Computed values

* corundum (Al2O3), substitutional Ca on the Al site paired with substitutional Ge on the Al site (Ca_Al–Ge_Al), charge +1, spin 1/2, about C1 symmetry, nucleus: Ge with 6 O at 1.88 to 1.92 Å, part of the defect, 5.3 Å from the atom with the most spin: HSE06 hybrid DFT e²qQ/h of ⁷³Ge -4.23 MHz, electric field gradient asymmetry parameter 0.61, net unpaired spin inside the atomic Voronoi polyhedron 0.000 electrons